DFT results

SCAN+rVV10 predicts that Pd$_{2}$Sc$_{3}$Mg(110) in P4/mmm, No. 123 (11.9 Å thick layer) (remark: doubtful: it includes the strain energy of another functional's geometry) has a surface energy of 1.39 J/m2.

PET-OMAD-S (machine-learned potential) predicts that Y$_{3}$Se$_{2}$(10$\bar{1}$1) in R$\bar{3}$c, No. 167 (14.2 Å thick layer) has a surface energy of 0.88 J/m2.

LDA+SOC predicts that the (110) surface of CeCu2In in Fm-3m (4.7 Å film) (remark: doubtful: it includes the strain energy of another functional's geometry) has a surface energy of 1.37 J/m2.

PET-OMat-S (machine-learned potential) predicts that the (100) surface of NbW8 in I4/mmm (4.8 Å film) has a surface energy of 3.91 J/m2.